Simulation summary

Co₃PdSi₄ (R3); SevenNet-l3i5 (machine-learned potential); bulk elastic modulus: 216 GPa
HfTaC₂ (P-4m2); PET-OMat-S (machine-learned potential); bulk elastic modulus: 187 GPa
LiYHf2O6 (P4/mmm); MACE-MPA-0 (machine-learned potential); bulk elastic modulus: 167 GPa
B₆AsSb₅ (P3m1); SevenNet-0 (machine-learned potential); bulk elastic modulus: 119 GPa
Ni₂GeSi (P2₁); MACE-MPA-0 (machine-learned potential); bulk elastic modulus: 157 GPa
In₂PAs (P-4m2); PBE+D4; bulk elastic modulus: 60 GPa
SnSi₅ (P3m1); DFT-r2SCAN; bulk elastic modulus: 83 GPa
TaMo₃C₄ (Pm-3m); DFT-r2SCAN; bulk elastic modulus: 344 GPa
In₂TeSe (P6₃mc); r2SCAN+D3(BJ); bulk elastic modulus: 24 GPa
Li₂NiH₄ (I4/mmm), on the lattice of Li2PdH4; MACE-MPA-0+D3(BJ) (machine-learned potential); bulk elastic modulus: 20 GPa
ReTcB4 (C2/m); MACE-MPA-0 (machine-learned potential); bulk elastic modulus: 297 GPa
Co2RuSi6 (Immm); MACE-MPA-0 (machine-learned potential) (remark: doubtful: it relaxed to a cell whose proportions differ from the given one's by over 8%); bulk elastic modulus: 156 GPa